First-principles data

At the the RPA on the volume (on r2SCAN's orbitals) level, Ag2In2SeS3 [#5] shows a RPA atomic volume of 25.14 A^3/atom. According to DFT (r2SCAN), Sr2Rh2Si [C2/c] has an energy released on N2 uptake of 3.66 eV per molecule and a N2 uptake by weight in the first reaction step of 0.9 %.